Computed values

| Formula | System | Method | Remark | Result |
|---|---|---|---|---|
| wurtzite Al₀.₇₅Sc₀.₂₅N containing 8.33 at.% yttrium relative to total cations | (0001) film with εxx = εyy = +1% in the film plane, one Al₃₂Sc₁₂Y₄N₄₈ SQS supercell, all dipoles reversed together via the layered hexagonal structure | LDA | not checked against measurements | barrier height for polarization switching 168.5 meV per formula unit; ΔE between final and initial polarization states, E_final − E_initial, with dopants kept on their original sites 13.4 meV per formula unit |
| reaction SeHI(g) + e⁻ → SeH⁺(g) + I⁻(g) + e⁻ | - | r2SCAN-D4//ωB97X-D3(BJ) | not checked against measurements | thermodynamic threshold (T = 0 K) 8.56 eV |
| bare RuAl(110) surface | Ru atom (bonded to 4 O, and to 2 Al and 2 Ru of the surface) of intact adsorbed RuO4, 1.00 nm⁻² coverage | PBEsol ΔSCF on r2SCAN+rVV10 geometries | its lab check passed, but had no case like this; partly dissociated, with a bond stretched by over 18%; its calibration, in a metal, may not carry over; at best metastable, as a reacted form is lower; less sure for a transition metal in a compound | BE(Ru 3d5/2) relative to the Fermi edge with single-line experimental calibration 279.55 eV |
| short-circuited Al(111)/wurtzite Al₀.₆₇Sc₀.₃₃N(0001)/Al(111) capacitor | 8 cation planes thick, ordered alloy with zigzag chains of the rarer cation, fcc Al strained to fit the film, abrupt single-domain model, with 1 N added for each outermost cation at its top interface, polarized toward the top interface | r2SCAN+rVV10 | not checked against measurements; an electrode reconstructed; a band edge is near the Fermi level in r2SCAN+rVV10, so carriers may spill into the film; an electrode reconstructed in the reference capacitor | n-type Schottky barrier shift at the top interface with respect to the stoichiometric case -1.10 eV |
| gaseous AsH2I | name: iodoarsine | CCSD(T)//ωB97X-D3(BJ) | - | vertical IE 9.27 eV |
| amorphous multicomponent oxide with In, Ga and Zn cations in a mole ratio of 1:1:2 | O atom (bonded to 2 In and 1 Ga; 3.54 Å from the defect) at interstitial H (charge -1; as a hydroxyl; nearest metals Ga at 2.4 Å, In at 2.7 Å, In at 2.8 Å, Zn at 3.0 Å and In at 3.0 Å) | HSE06 on r2SCAN geometries | such values missed their lab check; a learned potential made the glass; it may ionize in a larger cell; metals trap two of the electrons, and in HSE06 such forms are almost never as stable as charge +1; includes a lasting rearrangement of the glass | C_Q (e²qQ/h) of ¹⁷O 4.07 MHz |
| Ti-doped monoclinic ZrO₂ (P21/c) with 6.25% of cation sites substituted | in-plane lattice fixed to the polar phase's (001) plane at 0% biaxial strain, most stable orientation of this phase, one Zr₃₀Ti₂O₆₄ special quasirandom structure | LDA | not checked against measurements | shortest axis of the pseudocubic unit cell 4.995 Å; intermediate-length cell edge in the pseudocubic setting 5.201 Å; longest edge of the pseudocubic cell 5.215 Å |
| gas-phase dissociative electron attachment e⁻ + SeCl(NHMe) → SeCl⁻ + NHMe | - | r2SCAN-D4//ωB97X-D3(BJ) | not checked against measurements | thermodynamic threshold (T = 0 K) 0.03 eV |